First-principles data

Crystal & Case & Functional & Density of states within about 0.2 eV of the Fermi level [states/eV per atom] \\
\hline
hexagonal close-packed Ru (0001) & 4.3 Å thick layer & WC & 1.381 \\